First-principles data

| Crystal | Symmetry | Case | Method | Remark | Result |
|---|---|---|---|---|---|
| tetragonal Zn₄Cd₂SnO₈ | I4/mmm | - | DFT-PBEsol | - | theoretical bandgap energy 0.0 eV |
| trigonal NaTi₂Cl₆ | P3̄1m | neutral O at an interstitial site, 27 atoms per supercell | DFT-PBEsol | - | total spin moment per cell 7 μ_B |
| Ca4Co4B3C | I4mm | - | SevenNet-0 (machine-learned potential) | - | v_t (polycrystal) 2.621 km s⁻¹; Debye temperature derived from elastic moduli 336.7 K |
| cubic ScRuNiZn | F4̄3m | - | DFT-PBEsol | - | K_0 158 GPa |
| rhombohedral Ru₅Rh(101̄0) surface | R32 | 4.0 Å slab | HISS | doubtful: it includes the strain energy of another functional's geometry | surface energy σ 3.3 J/m² |
| monoclinic ordered In₀.₂Ga₀.₄Al₀.₄Sb(010) surface | Cm | 8.8 Å slab | DFT-PBEsol | - | surface energy σ 0.5 J/m² |
| CoCu7 | I4/mmm | neutral Co-on-Cu antisite (site 3 of 3), 32-atom cell | DFT-r2SCAN | - | density of electronic states g(E) within roughly 0.4 eV on either side of the Fermi level 0.377 states/eV per atom; largest atomic spin magnetic moment 1.883 μ_B |
| tetragonal Pd₅Ni₂(100) surface | I4/mmm | 5.4 Å slab | DFT (LDA) | doubtful: it includes the strain energy of another functional's geometry | surface energy σ 2.5 J/m² |